crystal	space group	theory	result
InNZr₂	No. 160	DFT-r2SCAN	lowest optical phonon at the zone centre (negative if imaginary) 84.64 cm⁻¹
Ag₄InS₈Y₃	No. 12	DFT-PBEsol	calculated smallest direct gap 0.925 eV